{"formula": "Al4Ag5", "sg": "P-1, no. 2", "case": "[001] axis strained uniaxially by +1.5%", "xc": "DFT-r2SCAN", "V/N [Å³/atom]": 16.5}